Calculated properties

GFN1-xTB (tight binding) gives NbW$_3$Se$_8$ in Pmm2 (+1.2% uniaxial deformation along [100]) a density of states within about 0.4 eV of the Fermi level of 0.305 states/eV per atom, an energy relative to the unstrained cell of 1.254 meV/atom and a uniaxial stress, positive in tension of 1.701 GPa.
optB88-vdW predicts that HfTiTaN3 in P-3m1 (P-3m1 order with 33% unlike pairs) has a density of states within about 0.4 eV of the Fermi level of 0.381 states/eV per atom.